La₂YScO₆ in P3m1 by PBE → ΔE_f -3.38 eV atom⁻¹
TaNbC2 in Cm, +0.5% uniaxial strain along [001] by PBEsol → d_max from C to its first coordination shell 2.241 Å, average strain perpendicular to the loading direction -0.127 %
Nb₃CN₂ in C2/m by PBE → atomic volume 11.0 Å^3/atom
InGaSb2 in P3m1, -3% biaxial strain in the (10-10) plane by PET-MAD-S 1.6 (machine-learned potential) → minimum optical phonon frequency ω_min at the Γ point (imaginary modes negative) 35.95 1/cm
CsAg2I3 in Cmcm by SevenNet-0 (machine-learned potential) → ΔE_f -0.84 eV atom⁻¹
NbSnS₄ in P6̄m2 by PBE+D3(BJ) (remark: without LO-TO splitting) → highest-frequency Γ mode without LO–TO splitting 367 1/cm
Zn₂AgBiO₄ in Pmc2₁ by PBE+D3 → density of states N(E) averaged over approximately E_F ± 0.4 eV 0.316 states/eV per atom
NbWTe₄, 2D form, isotropic in-plane strain of -1.5% by PBE → E_vac − E_F 4.88 eV
Fe4Co2PtNi in C2/m by PET-OMat-S (machine-learned potential) → minimum optical phonon frequency ω_min at the Γ point (imaginary modes negative) 100.0 1/cm
scheelite-type NaO₄I in I4₁/a by PBE → a-axis lattice constant 5.433 Å, length of lattice vector c 12.21 Å, ρ_calc 3.943 g/cc, mean nearest-neighbour distance 1.932 Å, shortest I–neighbor distance in the first coordination shell 1.802 Å, d_max from I to its first coordination shell 1.802 Å; vs expt.: a = 5.32, c = 11.93 Å (scheelite type), density 4.12 g/cm³ (tetragonal, single crystal)
PdNi2 in Immm, -0.75% uniaxial strain along [001] by PBE → d_max from Pd to its first coordination shell 2.652 Å
hcp elemental ruthenium in P6₃/mmc, at a pressure of 5 GPa by PBEsol → density of states N(E) averaged over approximately E_F ± 0.2 eV 0.775 states/eV per atom, avg. Fermi velocity v_F 6.708 10⁵ m/s, T_m 2941 K; vs expt.: Ru (cph, P63/mmc) at ambient pressure: melting point 2310 °C, or 2583 K